Calculated properties

Task: estimate the transition-state theory on ωB97M-V//r2SCAN+rVV10 result for the reaction O-H* + O-GaMe2* → (O)2GaMe* + CH4 (later ligand exchange; following O-H* + GaMe3 → O-GaMe2* + CH4; the grafted Ga is bonded to one O and one OH of the surface) on hydroxylated rutile-phase SnO2(110) bearing 4.7 terminal and 4.7 bridging OH groups per nm² (1.29 nm² cell) (remark: r2SCAN+rVV10 missed its lab check on barriers; other bonds change too; sensitive to the slab's thickness).
Answer: log10 k (k in s⁻¹) at 100 °C -6.3, log10 k (k in s⁻¹) at 200 °C -2.4, log10 k (k in s⁻¹) at 300 °C 0.2 and log10 k (k in s⁻¹) at 400 °C 2.0